We ran transition-state theory on r²SCAN+rVV10 (no better than guessing on published processes) on the initial uptake of (cyclopentadienyl)tris(dimethylamido)hafnium after the inhibitor aniline (100 Pa; a layer with a one-molecule gap in each cell wherever it stays) on bare W(110) versus amorphous SiO2 with 4.1 OH per nm² (precursor at 10 Pa) (remark: this method missed its lab check on sticking probabilities; first steps on ideal surfaces, not a film's selectivity; one patch of a glass that a learned potential made; the slab has a lower form; this approach missed its lab check on selectivity; uptake on W(110) may be too high) and found that its log10 of the uptake rate on W(110) over that on SiO2 (150 °C) is 0.0, its log10 of the uptake rate on W(110) over that on SiO2 (250 °C) is 0.0 and its log10 of the uptake rate on W(110) over that on SiO2 (350 °C) is 0.0.